DFT results

* silanol-terminated alpha-cristobalite SiO2 (101) surface, 4.9 OH nm⁻², all single silanols, etch step (*O)2(*S)SiF + HF(g) + H2O(g) → (*O)(*S)SiF2 + *OH + H2O(g) (HF breaking the Si-O back bond, with H2O as the proton's relay; S in place of one of the site's O neighbours), 1.63 nm² cell: r2SCAN+rVV10 length of the Si–F bond formed in the reaction, in the product geometry 1.59 angstrom, length of the O–H bond formed in the reaction, in the product geometry 0.96 angstrom
* (2×1) Si(100) with one fluorine atom chemisorbed on each atom of the surface dimers, etch step (*Si)2(*SiF)SiF + F2(g) → (*Si)(*SiF)SiF2 + *SiF (F2 breaking the Si-Si back bond; doped with As; As in place of a subsurface Si, two bonds from the site), 1.18 nm² cell: r2SCAN+rVV10 (remark: a state is metallic, and so sensitive to the k-mesh; for very heavy doping, and the dopant's effect is uncertain by about 0.1 eV) length of the new Si-F bond in the product (shorter of two) 1.58 Å, length of the new Si-F bond in the product (longer of two) 1.63 Å